Compound; Space group; Functional; Elastic stiffness c13 [GPa]; Elastic stiffness c33 [GPa]; Elastic stiffness c44 [GPa]; Hill-averaged Poisson ratio; Polycrystalline P-wave velocity [km s⁻¹]; Polycrystalline shear wave velocity [km s⁻¹]
iron iridium silicide FeIrSi₂; P4/mmm; DFT-PBEsol; 215.9; 370.0; 83.24; 0.340; 6.000; 2.955
intermetallic BaLaIn₂; P4/mmm; DFT-PBEsol; 31.78; 52.68; 28.62; 0.286; 3.111; 1.704
sodium iridium sulfide NaIrS₂; P-3m1; DFT-PBEsol; 40.57; 96.14; 26.99; 0.279; 4.498; 2.490
iron aluminum silicide Fe₂AlSi; P4/mmm; DFT-HSE06; 128.0; 444.4; 154.0; 0.227; 8.329; 4.953